Q: What does r2SCAN give for MgIn2Cl4 [Fd-3m]?
A: The frequency of the highest optical mode at q = 0 neglecting LO–TO splitting is 336 1/cm, the position of the strongest IR band is 321 1/cm, the ratio of strongest-line to total infrared intensity (I_max/I_tot) is 64 %, the I_IR of the most intense line is 980 km/mol per formula unit and the volume-normalised total infrared band strength is 6.91 km/mol per Å³.

Task: estimate the r2SCAN+rVV10 result for NaIO2F2 [P2/c].
Answer: frequency of the highest optical mode at q = 0 neglecting LO–TO splitting 885 1/cm, differential Raman cross-section per unit volume of the most intense peak between 120 and 400 cm⁻¹ 36.6 10⁻⁹ per cm and steradian, total Raman scattering efficiency in the 120–400 cm⁻¹ range (excluding LO modes) 152.5 10⁻⁹ per cm and steradian and area of the dominant Raman band in the 120–400 cm⁻¹ window normalised to the whole-spectrum area 9 %